| formula | system | method | log10 of the backward rate constant in site⁻¹ s⁻¹ at 300 °C and unit coverages | log10 of the fraction of gas-phase collisions with the surface that lead to reaction at 300 °C |
|---|---|---|---|---|
| the reaction Si(CH3)3(OC(CH3)(CHC(CH3)(O)))* → acac* + Si(CH3)3* on Ni(111) | acac: acetylacetonate | harmonic transition-state theory on RPBE//rev-vdW-DF2 | 1.1 | -27.1 |